IM2 in H2O-driven scission of the Si–O bond of the SiO2 model cluster Si(OH)2F–OSi(OH)3 in water, 6 further explicit waters, in pure water, associative path; at this point: adduct
functional: B3LYP-D4/C-PCM
Si–O distance to the leaving group: 1.708 angstrom

third transition state in the aqueous cleavage of the Si-O bond of Si(NH2)2(OH)-OSiH3 (a cluster model of silicon oxynitride) by HF2⁻ with NH4⁺, 3 further explicit waters, etchant at 1 mol/L, its parts already together, associative path; at this point: Si-F forms
functional: B3LYP-D4/C-PCM
Si–O distance to the leaving group: 1.663 angstrom
magnitude of the imaginary wavenumber: 94 1/cm
d(Si–F) of the forming bond: 2.579 angstrom
angle between the incoming and leaving groups at the reaction center: 170 degrees

second transition state in the aqueous cleavage of the Si-O bond of Si(OH)2-O in the ring Si(OH)2O(SiH2O)3 (a cluster model of SiO2) by OH⁻ with N(CH3)4⁺, 3 further explicit waters, etchant at 1 mol/L, its parts already together, associative path; at this point: Si-O breaks
functional: B3LYP-D4/C-PCM
Si–O distance to the leaving group: 2.294 angstrom
magnitude of the imaginary wavenumber: 201 1/cm

intermediate in the aqueous cleavage of the Si-O bond of Si(CH3)2-O in the ring Si(CH3)2O(SiH2O) (a cluster model of a low-k organosilicate) by F⁻, 3 further explicit waters, etchant at 1 mol/L, associative path; at this point: adduct
functional: B3LYP-D4/C-PCM
Si–O distance to the leaving group: 1.956 angstrom
new Si–F bond length: 1.787 angstrom
angle between the newly formed bond and the leaving-group bond: 168 degrees